DFT results

With r²SCAN, we obtain for B3N6NaSr4 (space group Im-3m, #229) a density of 3.80 g/cm3, a decomposition energy (negative if stable) of -66 meV per atom and an atomisation energy per atom of 5.22 eV atom⁻¹. As measured, B3N6NaSr4 (Im-3m) has a density of 3.754 g/cm³ (cubic, calculated from X-ray cell).

Calculations on ScPS (space group P4/nmm) with r²SCAN yield a ΔHf of -1.55 eV atom⁻¹.

With HSE, we obtain for ClDyMoO4 (space group C2/m, #12) (remark: 4f levels left out) a calculated direct band gap of 4.22 eV.

With HSE, we obtain for Br12Rb4Sn3 (space group R-3, #148) a calculated energy gap of 0.77 eV.

With r²SCAN+rVV10, we obtain for AlC2LiN4 (space group C2/c, #15) a density of 2.43 g/cm3, a decomposition energy (negative if stable) of 16 meV per atom and an atomisation energy per atom of 5.67 eV atom⁻¹.

With GGA-PBE, we obtain for F5FeOZr (space group Cmcm, #63) a net magnetization of 0.00 μB per atom.

With r²SCAN, we obtain for As4PTa4V (space group P63/mmc, #194) a largest local moment of 1.59 μB, a magnetisation μ0M of 0.00 T, an absolute spin polarisation at the Fermi level of 0.0 % and an E(lowest non-FM order) − E(FM) of -157 meV per magnetic atom.

Calculations on CsCu3Te2 (space group P-3m1) with r²SCAN yield a net magnetization of 0.00 μB per atom.

Calculations on O6Ra2TcTi (space group Amm2, #38) with r²SCAN+rVV10 yield a ΔHf of -2.88 eV atom⁻¹.

With GGA-PBE, we obtain for Br6In2Ti (space group Fm-3m, #225) a cell volume per atom of 32.0 Å^3/atom.

Calculations on AgGaTe2 (space group P-4m2, #115) with r²SCAN+rVV10 yield a density of 5.95 g/cm3, a decomposition energy (negative if stable) of 32 meV per atom and an atomisation energy per atom of 3.07 eV atom⁻¹. When AgGaTe2 (I-42d) is measured, the cohesive energy is 2.81 eV per atom (heat of atomization). When AgGaTe2 (chalcopyrite, I-42d) is measured, the density is 6.05 g/cm³ (X-ray).

Calculations on NaAlH4 (space group I41/a) with r²SCAN yield a calculated energy gap of 5.21 eV.

With r²SCAN, we obtain for FeGa3O6 (space group Cm, #8) a largest local moment of 3.79 μB, a magnetisation μ0M of 0.00 T and an E(lowest non-FM order) − E(FM) of -84 meV per magnetic atom.

Calculations on Ge3Ni2SiY3 (space group Amm2, #38) with r²SCAN yield a density of 6.09 g/cm3, an atomisation energy per atom of 5.01 eV atom⁻¹ and a total DOS at the Fermi energy of 0.58 per eV per atom.

With HSE, we obtain for HKMnO (space group Cc, #9) a calculated energy gap of 3.36 eV.

With r²SCAN+rVV10, we obtain for Ag3KS3Tl2 (space group P4/nmm, #129) a cell volume per atom of 23.1 Å^3/atom.